Within PBEsol on r²SCAN+rVV10 geometries, a freestanding (-111)-oriented monoclinic Hf0.5Zr0.5O2 (P21/c) thin film with a thickness of 6 cation layers (Hf and Zr in alternate planes, bare, doped with 1 Y for Hf and 1 interstitial H per 44 Å² cell, dopants in the second cation layer) (remark: not checked against measurements) is found to have a solution energy, taking up bixbyite Y2O3 and H2O and giving off monoclinic HfO2 of 0.055 eV per Y and a change in E_vac(dopant side) − E_vac(far side) due to doping of 0.08 eV.
a free-standing (-111) film of 6 cation layers cut from monoclinic (P21/c) HfO2 (bare, doped with 2 Y for Hf and 1 O vacancy per 44 Å² cell, dopants in the second cation layer) was studied in r²SCAN on r²SCAN+rVV10 geometries (remark: not checked against measurements; includes a move of the O vacancy to the surface), where its energy of solution of cubic bixbyite Y2O3 with formation of monoclinic HfO2 equals 0.314 eV per Y and its change in E_vac(dopant side) − E_vac(far side) due to doping equals -0.85 eV.
Within one-shot HSE06 on r²SCAN+rVV10 orbitals and geometries, a freestanding (-111)-oriented monoclinic ZrO2 (P21/c) thin film with a thickness of 6 cation layers (2×1 cell with bare faces: 2 Y substituted for Zr, 1 V_O, 89 Å² cell, dopant layer = 2nd cation layer from the surface) (remark: not checked against measurements; includes a move of the O vacancy to the surface) is found to have an energy of solution of cubic bixbyite Y2O3 with formation of monoclinic ZrO2 of 0.378 eV per Y.
a substrate-free GeO2 film (tetragonal rutile, P42/mnm) with (110) orientation and 6 layers of cations (2 × 1 lateral supercell, no passivation, Y_Ge ×2 and V_O ×1 per 36 Å² cell, dopants in the mid-slab layers) was studied in PBEsol on r²SCAN+rVV10 geometries (remark: not checked against measurements), where its solution energy (taking up bixbyite Y2O3 and giving off rutile GeO2) equals 1.151 eV per Y and its unsigned change in vacuum-level step relative to the undoped film equals 0.40 eV.